Calculated properties

Within r²SCAN+U, MnInCr2O6 (space group P1) is found to have a bulk/shear modulus ratio of 2.21, a longitudinal sound velocity of 7.46 km/s, a transverse wave speed cT of 3.96 km/s, an average sound velocity of 4.43 km/s, a θD of 602 K and a minimum lattice thermal conductivity κ_min of 1.8 W/m-K. Sr2GdCu2NbO8 (space group I4/mcm) was studied in r²SCAN, where its bulk/shear modulus ratio equals 1.82, its longitudinal sound velocity equals 6.19 km/s, its transverse wave speed cT equals 3.49 km/s, its average sound velocity equals 3.88 km/s, its θD equals 499 K and its minimum lattice thermal conductivity κ_min equals 1.4 W/m-K. SmRu3B2 (space group P6/mmm) was studied in r²SCAN (remark: metallic, and in good metals electrons carry most of the heat), where its bulk/shear modulus ratio equals 2.11, its longitudinal sound velocity equals 6.19 km/s, its transverse wave speed cT equals 3.33 km/s, its average sound velocity equals 3.72 km/s, its θD equals 468 K and its minimum lattice thermal conductivity κ_min equals 1.3 W/m-K. CrW2Se2S4 (space group R3m) was studied in r²SCAN+rVV10, where its bulk/shear modulus ratio equals 1.50, its longitudinal sound velocity equals 3.78 km/s, its transverse wave speed cT equals 2.25 km/s, its average sound velocity equals 2.49 km/s, its θD equals 279 K and its minimum lattice thermal conductivity κ_min equals 0.65 W/m-K. Within r²SCAN, Zr5Rh (space group C2/m) (remark: metallic, and in good metals electrons carry most of the heat) is found to have a bulk/shear modulus ratio of 2.41, a longitudinal sound velocity of 4.67 km/s, a transverse wave speed cT of 2.41 km/s, an average sound velocity of 2.70 km/s, a θD of 291 K and a minimum lattice thermal conductivity κ_min of 0.69 W/m-K. Within r²SCAN, V2Ir3Al (space group P4/mmm) (remark: metallic, and in good metals electrons carry most of the heat) is found to have a bulk/shear modulus ratio of 1.86, a longitudinal sound velocity of 5.61 km/s, a transverse wave speed cT of 3.14 km/s, an average sound velocity of 3.49 km/s, a θD of 435 K and a minimum lattice thermal conductivity κ_min of 1.2 W/m-K. Within r²SCAN, rubidium metatitanate (Rb2TiO3) (space group Cmce) is found to have a bulk/shear modulus ratio of 2.09, a longitudinal sound velocity of 3.92 km/s, a transverse wave speed cT of 2.12 km/s, an average sound velocity of 2.37 km/s, a θD of 260 K and a minimum lattice thermal conductivity κ_min of 0.62 W/m-K. Within r²SCAN, Y4PtGa3 (space group Imm2) (remark: metallic, and in good metals electrons carry most of the heat) is found to have a bulk/shear modulus ratio of 1.94, a longitudinal sound velocity of 4.46 km/s, a transverse wave speed cT of 2.47 km/s, an average sound velocity of 2.75 km/s, a θD of 286 K and a minimum lattice thermal conductivity κ_min of 0.64 W/m-K. Within r²SCAN, PtSi (space group R-3m) (remark: metallic, and in good metals electrons carry most of the heat) is found to have a bulk/shear modulus ratio of 5.17, a longitudinal sound velocity of 4.35 km/s, a transverse wave speed cT of 1.71 km/s, an average sound velocity of 1.93 km/s, a θD of 228 K and a minimum lattice thermal conductivity κ_min of 0.68 W/m-K. TiNiPdAl (space group F-43m) was studied in r²SCAN (remark: metallic, and in good metals electrons carry most of the heat), where its bulk/shear modulus ratio equals 3.92, its longitudinal sound velocity equals 5.69 km/s, its transverse wave speed cT equals 2.48 km/s, its average sound velocity equals 2.81 km/s, its θD equals 348 K and its minimum lattice thermal conductivity κ_min equals 1.0 W/m-K. Within r²SCAN, barium indium oxide (Ba2In2O5) (space group P4/mmm) is found to have a bulk/shear modulus ratio of 2.85, a longitudinal sound velocity of 4.92 km/s, a transverse wave speed cT of 2.41 km/s, an average sound velocity of 2.70 km/s, a θD of 316 K and a minimum lattice thermal conductivity κ_min of 0.84 W/m-K. Within r²SCAN, GdCuS2 (space group P21/c) is found to have a bulk/shear modulus ratio of 1.90, a longitudinal sound velocity of 4.80 km/s, a transverse wave speed cT of 2.67 km/s, an average sound velocity of 2.97 km/s, a θD of 332 K and a minimum lattice thermal conductivity κ_min of 0.79 W/m-K.